Simulation summary

1. adsorbate-free Al(111) surface, ordered monolayer of the alcohol C10H5F17O (R-OH → RO* + ½ H2, R = 1H,1H,2H,2H-perfluorodecyl), 2.42 × 10¹⁴ molecules/cm², 1 per cell: rev-vdW-DF2 (remark: this kind of calculation missed its lab check) monolayer thickness (from the uncoated surface's top atom to the molecules', not counting H) 10.5 Å
2. adsorbate-free Ta(110) surface, ordered monolayer of the sulfonic acid C8H18O3S (R-SO3H → RSO3* + ½ H2, R = octyl), 3.72 × 10¹⁴ molecules/cm², 2 per cell: rev-vdW-DF2 (remark: this kind of calculation missed its lab check) monolayer thickness (from the uncoated surface's top atom to the molecules', not counting H) 10.2 Å